| crystal | symmetry | case | functional | remark | result |
|---|---|---|---|---|---|
| the aqueous reaction NH2OH + H16OSi10 (SMILES O[SiH]1[SiH]2[SiH2][SiH]3[SiH2][SiH]([SiH2]2)[SiH2][SiH]1[SiH2]3) → H17NO2Si10 (SMILES NO[Si]1(O)[SiH]2[SiH2][SiH]3[SiH2][SiH]([SiH2]2)[SiH2][SiH]1[SiH2]3) + H2 | - | undissociated molecules at 1 mol/L in pure water, no explicit solvent | DLPNO-CCSD(T)/CBS//B3LYP-D4 plus ωB97M-V/SMD solvation | checked against only a few measurements | reaction free energy at 25 °C -64.5 kJ/mol |
| monoclinic zirconia | P21/c | C-on-O substitution adjacent to a Nb-on-Zr substitution (C_O–Nb_Zr), charge 0, spin 1/2, on the O site with 4 Zr at a mean 2.21 Å, about C1 symmetry, nucleus: Zr with 6 O at 2.04 to 2.29 Å and 1 C at 2.38 Å, 2.38 Å from the atom with the most spin | r²SCAN on HSE06 geometries | this charge is never the stable one | spin density integrated over the atom's Voronoi cell 0.071 electrons |
| the gas-phase protolysis Pt(CH3)2(CO)2 + HCOOH → Pt(HCOO)(CH3)(CO)2 + CH4 | - | - | ωB97X-D3(BJ) | - | Δ‡S at 298 K and 1 bar (singlet PES, referenced to separated reactants) -170.8 J/(mol K); ZPE contribution to ΔH‡ relative to the separated reactants on the singlet surface -9.0 kJ/mol |
| a-In-Zn-O (cation ratio In:Zn = 5:1) | - | In atom (bonded to 6 O; 2.69 Å from the defect) at an O vacancy with one H 4.1 Å away (charge +1; as H on metal; the missing O was bonded to 4 In; the metals nearest to the vacant site are In at 2.2 Å, In at 2.3 Å, In at 2.5 Å, In at 2.7 Å and Zn at 2.9 Å) | HSE06 on r²SCAN geometries | such values missed their lab check, which had only other elements; a learned potential made the glass; the sign means little, as η is near 1 | nuclear quadrupole interaction constant C_Q(¹¹⁵In) 129 MHz |
| tetragonal Al2SbAs | P-4m2 | H-on-Sb substitution (H_Sb), alloy with an ordered atomic arrangement | DD-RSH-CAM | a charge may not be stable; spin-orbit coupling matters here, and is left out | (0/2+) CTL above the VBM 0.27 eV; (0/2+) CTL below the CBM 1.15 eV |
| gaseous IrCp(C2H4) | - | name: (cyclopentadienyl)(ethylene)iridium | binary-encounter-Bethe (BEB) theory on G0W0 levels//ωB97X-D3(BJ) | not checked against measurements | electron-impact total ionization cross section (TICS) at 50 eV 25.7 Å²; electron-impact total ionization cross section (TICS) at 70 eV 26.6 Å²; electron-impact total ionization cross section (TICS) at 100 eV 25.5 Å²; electron-impact total ionization cross section (TICS) at 200 eV 20.0 Å²; electron-impact total ionization cross section (TICS) at 500 eV 11.6 Å²; electron-impact total ionization cross section (TICS) at 1000 eV 7.01 Å² |
| Zr in place of Hf at the (-111) twin boundary in m-HfO2 | - | charge state 0, one solute atom per 1.32 nm² | HSE06 | not checked against measurements | effect of solute on work of separation, per solute atom, Rice-Wang (positive = cohesion-enhancing, negative = embrittling), without solute rearrangement to other surface sites 0.05 eV |
| freestanding (110)-oriented tetragonal Hf0.5Zr0.5O2 (P42/nmc) thin film with a thickness of 6 cation layers | - | top and bottom each with 2 NH instead of O per 26 Å² cell, alternating atomic layers of Hf and Zr, (hkl) in the 3.6 × 3.6 × 5.2 Å setting | r²SCAN+rVV10 | not checked against measurements; it may have no barrier to the lower form; only metastable | relative energy (vs. this slab's lowest-energy structure found) 108 meV per cation |
| NO adsorbed on Mo(110) precovered with 4.5 N(CH3)2 per nm² | - | 1.12 nm² cell | optB88-vdW//rev-vdW-DF2 | the same calculation in rev-vdW-DF2 missed its lab check on clean surfaces; the layer rearranges into a higher form than its reference, and a lower one may exist | adsorption energy E_ads (negative = bound) -3.44 eV; coverage-induced change in adsorption energy from the clean surface (positive if weaker) 0.36 eV |
| rutile titanium dioxide | - | Mo-on-Ti substitution (Mo_Ti), charge -1, spin 3/2, about D2h symmetry | PBEsol on HSE06 geometries | - | total spin population on the Mo atoms 1.78 electrons; total spin population on the O atoms 0.41 electrons; total spin population on the Ti atoms 0.81 electrons |
| tungsten | Im-3m | ordered alloy with Ta on 1 of 16 W sites, uncharged W15Ta ordered cell, symmetry Pm-3m, pulled along [100] under uniaxial stress | RPBE | - | true tensile stress at 15% strain 27.8 GPa; true tensile stress at 17.5% strain 27.7 GPa; true tensile stress at 20% strain 25.4 GPa |
| (2×1)-reconstructed diamond(100) surface, each dimer carbon bonded to a single H | - | etch step (*C)2(*CH)CH + CH3(g) → (*C)2(*CH)C• + CH4(g) (CH3• taking H), 1.01 nm² surface cell | r²SCAN+rVV10 | - | ZPE correction to the activation energy from the adsorbed state -0.06 eV; ZPE correction to ETS (referenced to the separated reactants) -0.05 eV; ZPE correction to E_ads (before reaction) 0.02 eV; zero-point contribution to ΔE_rxn from separated reactants to separated products 0.06 eV |
| pristine Si0.5Ge0.5(100) with buckled dimers in a p(2×2) arrangement | - | C atom (in CH3; bonded to 3 H, and to Si of the surface) of reacted InMe3 (split into CH3In (on Ge and Si), CH3 (on Ge) and CH3 (on Si)), adsorbate coverage of 0.82 per nm² | r²SCAN ΔSCF on r²SCAN+rVV10 geometries | its lab check passed, but had no case like this; one random arrangement of the alloy; other products may be lower | C 1s BE (vs. E_vac of the adsorbate-free surface, one-point calibration to experiment) 288.89 eV |
| hexagonal ruthenium | P63/mmc | solute W on the (0001) surface, W adatom attached to the close-packed A step (square microfacet), one per 8.1 Å of step, unreconstructed vicinal (01-19) surface, alternating A and B steps, mean terrace width 10.5 Å | r²SCAN+rVV10 on rescaled PBEsol geometries | - | magnetic moment on the W atom 0.0 μB |
| β-Si3N4(0001) with 6.0 NH2 and 6.0 NH per nm² | - | band of the N-C stretch of CH2 bonded to C and N (mixed with the C-C stretch of CH3 bonded to C; rock of CH3 bonded to C; the lower in wavenumber of 2 such; one mode per cell) at the reacting site before the step N-Hf(NH2)(NEtMe)2* + NH3 → N-Hf(NH2)2(NEtMe)* + HNEtMe (earlier: Hf(NEtMe)4 binds at N-H and loses NEtMe as HNEtMe, then NH3 replaces the grafted group's NEtMe with NH2, releasing HNEtMe), 1.5 nm² cell | rev-vdW-DF2 | - | avg. bond length (stretching bonds) 1.456 angstrom |
| adsorbate-free TiN(111) ending in a top layer of Ti | - | etch step O3(g) → 3 O (each on 3 Ti) (O3 breaking its O-O bond), 0.93 nm² surface cell | rev-vdW-DF2//r²SCAN+rVV10 | not checked against measurements; its electronic state is in doubt; r2SCAN+rVV10's magnetism here may be an artefact | energy change from the separated reactants to the product -17.00 eV |